Calculated properties

[PBEsol+D3] Zn2SeS [P-4m2] (remark: doubtful: it includes the strain energy of another functional's geometry): E_mix (ref. ZnS and ZnSe, both F-43m) = 9.024 meV per atom